{"compound": "L12 Pd3Sn", "system": "biaxially strained by +2.4% in the (001) plane", "method": "AM05", "remark": "without LO-TO splitting", "highest optical phonon frequency at Γ [cm^-1]": 205}
{"compound": "tetragonal KNa4CuO2Se", "space_group": "P4/mmm, tetragonal", "system": "uniaxial strain ε = -3% along [001]", "method": "HSEsol", "theoretical minimum vertical band gap [eV]": 2.977}
{"compound": "trigonal V6CN2", "space_group": "P-31m, trigonal", "system": "lattice parameters set to Ta6CN2 values", "method": "DFT (PBEsol)", "ρ(300 K) [μΩ-cm]": 87}
{"compound": "orthorhombic AgPS", "space_group": "Pnma, orthorhombic", "system": "biaxially strained by -1.2% in the (001) plane", "method": "DFT (PBEsol)", "electronic density of states near the Fermi level (within about 0.4 eV) [states/eV per atom]": 0.066, "strain energy [meV per atom]": 1.551, "average in-plane stress (σxx + σyy)/2 (tensile > 0) [GPa]": -1.065}